With PBEsol Born charges, we obtain for the cell's unreacted Si-H bonds (9, held in place) around the step SbH3(g) → SbH2* + H* (at two bonded surface atoms (bare Si and bare Si)) on Si(110) with adsorbed H covering the rest of the surface (1.3 nm² per periodic cell) (remark: not checked against measurements; rough, from few k-points) an integrated molar absorption coefficient summed over their IR stretching bands (before the step, field normal to the surface) of 68 km/mol.